formula	space group	case	method	remark	ω<sub>max</sub>(Γ) [cm-1]
tetragonal TiTaWAl	P4mm, tetragonal	-	BEEF-vdW	without LO-TO splitting	307
rhombohedral KCa<sub>2</sub>InCl<sub>6</sub>	R3, rhombohedral	at the lattice parameters of KCa<sub>2</sub>InBr<sub>6</sub>	r2SCAN meta-GGA	without LO-TO splitting	226
monoclinic WO<sub>3</sub>	P2<sub>1</sub>/c, monoclinic	sheared by +1.2% between the [001] and [010] axes	HSE06 hybrid DFT	without LO-TO splitting	1111
monoclinic Li<sub>2</sub>GeS<sub>3</sub>	Cc, monoclinic	-	DFT (PBEsol)	without LO-TO splitting	425
Sn2Ge7Si3	P3m1	-	DFT (PBEsol)	without LO-TO splitting	441
monoclinic MgCd<sub>2</sub>BeS<sub>4</sub>	Pm, monoclinic	-	r2SCAN meta-GGA	without LO-TO splitting	523
tetragonal KNiF<sub>2</sub>Cl<sub>2</sub>	P4/mmm, tetragonal	at the lattice parameters of KTiF<sub>2</sub>Cl<sub>2</sub>	DFT (PBEsol)	without LO-TO splitting	378
In3AlPSb3	R3m	-	MACE-MPA-0 (machine-learned potential)	without LO-TO splitting	382